MgCd4Se5 (I-4) by DFT-LDA → electron effective mass 0.07 electron masses
orthorhombic ScOCl (No. 59), free-standing 2D crystal, 2 layers thick by HSE06+D3 → electron effective mass 1.21 electron masses
CuAg3Hg2Si2S8 (P1) by r2SCAN meta-GGA → electron effective mass 0.20 electron masses
trigonal InSbSSe<sub>2</sub> (No. 156), free-standing 2D crystal, layer number N = 1 by DFT-LDA → electron effective mass 0.16 electron masses
tetragonal Zr<sub>2</sub>N<sub>2</sub>O (No. 139) by r2SCAN+D3(BJ)-ATM (remark: doubtful) → electron effective mass 0.37 electron masses
PbGeI4 (C2/m), sheet, 1 layer by rVV10 → electron effective mass 0.25 electron masses
monoclinic CaAgAuGeS<sub>2</sub>Se<sub>2</sub> (No. 5) by DFT (PBEsol) → electron effective mass 0.29 electron masses
BeZn2Hg2Te5 (Pm) by WC → electron effective mass 0.04 electron masses
SiSe2 (P-4m2), sheet, 1 layer by rSCAN → electron effective mass 0.24 electron masses
tetragonal Ba<sub>3</sub>CaMg<sub>4</sub>P<sub>4</sub>H<sub>4</sub> (No. 107) by DFT (PBEsol) → electron effective mass 0.38 electron masses
monoclinic K<sub>3</sub>Ag<sub>2</sub>AuAs<sub>2</sub> (No. 12) by DFT (PBEsol) → electron effective mass 0.22 electron masses
Cs2KRbTe4Se2 (Cm) by DFT (PBEsol) (remark: doubtful: the gap is so narrow that the bands may be inverted) → electron effective mass 0.32 electron masses
rhombohedral GeBi<sub>2</sub>S<sub>4</sub> (No. 166), free-standing 2D crystal, 2 layers thick by r2SCAN meta-GGA → electron effective mass 0.17 electron masses
Rb5AgAs2 (R-3m) by DFT-LDA (remark: doubtful: the gap is so narrow that the bands may be inverted) → electron effective mass 0.14 electron masses
monoclinic Ag<sub>4</sub>In<sub>2</sub>SbAsSe<sub>8</sub> (No. 8) by r2SCAN meta-GGA → electron effective mass 0.50 electron masses
monoclinic Ga<sub>2</sub>SeS (No. 6), free-standing 2D crystal, 2 layers thick by r2SCAN+rVV10 (remark: doubtful) → electron effective mass 0.39 electron masses
Na2CdTiO4 (I-4) by DFT (PBEsol) → electron effective mass 0.65 electron masses
In2AlAs2Sb (I-4m2) by r2SCAN+SOC → electron effective mass 0.04 electron masses
GaVO4 (C2/m) by r2SCAN meta-GGA (remark: doubtful) → electron effective mass 1.93 electron masses
monoclinic HBiSe<sub>2</sub>O<sub>6</sub> (No. 9), free-standing 2D crystal, layer number N = 1 by rVV10 → electron effective mass 1.50 electron masses
orthorhombic K2TlInAu4I8 (P222, #16) by DFT (PBEsol) (remark: doubtful) → electron effective mass 0.72 electron masses
monoclinic Sn<sub>11</sub>Si (No. 5) by r2SCAN meta-GGA → electron effective mass 0.07 electron masses
Ba4Au2S4BrCl (P2/m) by HSE06 hybrid DFT (remark: doubtful: the cells may differ in a second way, such as a distortion that only some of them made, so their differences needn't come from the stated change) → electron effective mass 1.49 electron masses
monoclinic InTaOBr<sub>4</sub> (No. 5), free-standing 2D crystal, 2 layers thick by HSEsol+SOC → electron effective mass 0.46 electron masses
orthorhombic MgZnNa<sub>4</sub>Si<sub>2</sub>Se<sub>8</sub> (No. 38) by r2SCAN meta-GGA → electron effective mass 0.24 electron masses
trigonal Pb<sub>2</sub>CdSTe<sub>2</sub> (No. 164) by vdW-DF-cx → electron effective mass 0.19 electron masses
triclinic BaSr<sub>3</sub>Cu<sub>4</sub>O<sub>6</sub> (No. 1) by r2SCAN meta-GGA → electron effective mass 0.85 electron masses
monoclinic La<sub>3</sub>CuO<sub>6</sub> (No. 10) by r2SCAN+D3(BJ)-ATM (remark: doubtful) → electron effective mass 2.11 electron masses
tetragonal Li<sub>4</sub>Ba<sub>4</sub>Bi<sub>3</sub>Sb (No. 107) by r2SCAN meta-GGA (remark: doubtful) → electron effective mass 0.57 electron masses
Cs2YbBr4 (I4/mmm) by HSE06 hybrid DFT → electron effective mass 0.36 electron masses
trigonal Nb<sub>3</sub>TeCl<sub>7</sub> (No. 164), free-standing 2D crystal, 2 layers thick by HSE06+D3(BJ) (remark: doubtful: the result may have an error that comes from the set-up or the analysis) → electron effective mass 2.10 electron masses
YSc2InN4 (C2/m) by DFT-LDA → electron effective mass 0.43 electron masses